{"formula": "SiGe", "sg": "Imm2, No. 44", "case": "+1% biaxial (010) strain at constant perpendicular cell length", "xc": "PET-OMAD-S (machine-learned potential)", "strain energy [meV/atom]": 2.377, "average of the two in-plane principal stresses (tension taken as positive) [GPa]": 1.764}
{"formula": "TiMn4Al8", "sg": "I4/mmm, No. 139", "case": "under +4.5% shear between [110] and [001]", "xc": "SevenNet-0 (machine-learned potential)", "strain energy [meV/atom]": 3.422, "σ_shear [GPa]": 1.612}